Calculated properties

compound, symmetry, theory, remark, result
Fe4MnNi15, P4/mmm, PBEsol, -, elastic stiffness c13 175.1 GPa; elastic stiffness c33 309.3 GPa; elastic stiffness c44 149.7 GPa; largest local spin magnetic moment μ_spin 3.216 μB; Hill-averaged Poisson ratio 0.287
MnPt4Ni5, P4/m, PBEsol, -, elastic stiffness c13 184.2 GPa; elastic stiffness c33 280.7 GPa; elastic stiffness c44 131.0 GPa; largest local spin magnetic moment μ_spin 3.327 μB; Hill-averaged Poisson ratio 0.315; isotropic aggregate VP 4.878 km s⁻¹
CoCu2Al4, R-3m, PBEsol, -, elastic stiffness c13 74.72 GPa; elastic stiffness c33 267.2 GPa; elastic stiffness c44 66.31 GPa; largest local spin magnetic moment μ_spin 0.650 μB; Hill-averaged Poisson ratio 0.289; isotropic aggregate VP 6.266 km s⁻¹
Co6Cu5Ru3, P3m1, PBEsol, doubtful, elastic stiffness c13 131.6 GPa; elastic stiffness c33 375.4 GPa; elastic stiffness c44 73.48 GPa; largest local spin magnetic moment μ_spin 1.635 μB; Hill-averaged Poisson ratio 0.322
AuNiTaTi, P4mm, PBEsol, -, "elastic stiffness c13 152.4 GPa; elastic stiffness c33 269.0 GPa; elastic stiffness c44 109.4 GPa; Hill-averaged Poisson ratio 0.314; isotropic aggregate VP 4.784 km s⁻¹; speed of sound (shear waves, polycrystal) 2.493 km s⁻¹"
Ge2MnVZr2, P-4m2, PBEsol, doubtful, elastic stiffness c13 86.35 GPa; elastic stiffness c33 289.3 GPa; elastic stiffness c44 77.56 GPa; largest local spin magnetic moment μ_spin 1.946 μB; Hill-averaged Poisson ratio 0.289
Fe6MnNi4Pt3, P4mm, PBEsol, -, elastic stiffness c13 164.3 GPa; elastic stiffness c33 301.8 GPa; elastic stiffness c44 128.9 GPa; largest local spin magnetic moment μ_spin 3.229 μB; Hill-averaged Poisson ratio 0.291
Po3Ra, P4/mbm, PBEsol, -, "elastic stiffness c13 23.01 GPa; elastic stiffness c33 66.99 GPa; elastic stiffness c44 26.06 GPa; Hill-averaged Poisson ratio 0.250; isotropic aggregate VP 2.478 km s⁻¹; speed of sound (shear waves, polycrystal) 1.431 km s⁻¹"